crystal  symmetry  system  functional  D(E) averaged from about 0.4 eV below to about 0.4 eV above EF [states/eV per atom]
Y2AgF8  C2/m  on the lattice of La2AgF8  optB88-vdW  0.226